formula	symmetry	theory	remark	mixing energy relative to W3ZrS6Te2 and Mo3ZrS6Te2 in the Imm2 structure [meV atom⁻¹]
Mo2S6Te2WZr	Cm	HSE06+D3(BJ)	doubtful: it includes the strain energy of another functional's geometry	5.926